Task: estimate the HSE06 result for vanadium incorporated on the Al sublattice in Al7BN8 in Cm, #8 (atomically ordered alloy, substitution at the 4b Wyckoff site, 4 neighbouring N atoms, average site–N distance 1.90 Å) (remark: less sure for a partly filled d or f shell; the host's gap may be too narrow; this method missed its lab check).
Answer: (2+/1+) CTL above the VBM 1.91 eV, (2+/1+) CTL below the CBM 3.14 eV, (1+/0) CTL above the VBM 2.26 eV, (1+/0) CTL below the CBM 2.79 eV, (0/1-) CTL above the VBM 4.13 eV and (0/1-) CTL below the CBM 0.92 eV

Q: What does HSE06 give for Gd incorporated on the Sn sublattice in tetragonal rutile stannic oxide (remark: a lower state may be missing; the host's gap may be too narrow; not checked against measurements; 4f levels left out)?
A: The (0/1-) CTL above the VBM is 0.53 eV and the (0/1-) CTL below the CBM is 2.34 eV.

Q: What does HSE06 give for the H interstitial in copper(I) oxide in Pn-3m, #224 (lowest-energy structure taken separately for each charge) (remark: not checked against measurements)?
A: The (1+/0) CTL above the VBM is 0.78 eV, the ∂(ε(+1/0) − E_VBM)/∂P is -46 meV/GPa and the shift per unit pressure of the (+1/0) trap depth measured from the conduction band edge, EC − ET is 70 meV/GPa.

In the lab, Ge (Fd-3m) shows a defect level above the valence band of 0.04 eV (for Cu, acceptor, first hole) and a defect level below the conduction band of 0.26 eV (for Cu, acceptor).
Q: What does HISS give for substitutional Cu in diamond-cubic germanium in Fd-3m, #227 (total magnetic moment 1 μB for q = 0 and 2 μB for q = -1) (remark: the spin is unsure; this method missed its lab check)?
A: The (0/1-) CTL above the VBM is 0.15 eV and the (0/1-) CTL below the CBM is 0.91 eV.